Calculations on Ca2CrZrO6 [No. 14] with hybrid DFT (HSE06) yield a theoretical band gap of 2.31 eV.
With DFT (r2SCAN), we obtain for Rh2Pt [Pnma] an elastic constant (C44) of 159 GPa, an elastic constant (C55) of 104 GPa and an elastic constant (C66) of 160 GPa.